Simulation summary

low-cristobalite SiO<sub>2</sub>(101) with surface fluorine at an areal density of 4.9 nm⁻², surface O atom (bonded to Si, and to O of the adsorbate; 2.5 Å below the adsorbate-free surface's top heavy atom) beside adsorbed atomic O, adsorbed at an areal density of 0.61/nm² / r2SCAN ΔSCF on r2SCAN+rVV10 geometries (remark: its lab check passed, but had no case like this; a bond of the surface opens) / O 1s BE shift from the substrate line (initial-state part only): 1.49 eV
clean m-HfO<sub>2</sub>(-111), surface O atom (bonded to 2 Hf, and to Mo of the adsorbate; 0.2 Å above the adsorbate-free surface's top heavy atom) beside reacted MoF6 (split into F5Mo (on Hf and O) and F (on Hf)), adsorbed at an areal density of 0.76/nm² / r2SCAN ΔSCF on r2SCAN+rVV10 geometries (remark: its lab check passed, but had no case like this; other products may be lower) / O 1s BE shift from the substrate line (initial-state part only): 1.76 eV